First-principles data

* quartz (SiO2) in P3221, (K_i + C_Si) complex, minimum-energy configuration at every charge state: hybrid DFT (HSE06) (remark: depends on the cell's size; not checked against measurements) ∂(ε(+1/0) − E_VBM)/∂P 286 meV/GPa, d[EC − ε(+1/0)]/dP -181 meV/GPa
* orthorhombic HfO2 in Pca21, point defect In_Hf, charge -2, spin 1/2, about C1 symmetry, nucleus: In with 5 O at 2.15 to 2.41 Å, part of the defect and with the most spin: PBEsol on HSE06 geometries (remark: this charge is never the stable one; the electron may be partly the host's own) e²Qq/h of ¹¹⁵In -116 MHz, net spin within the atom's Voronoi cell 0.365 electrons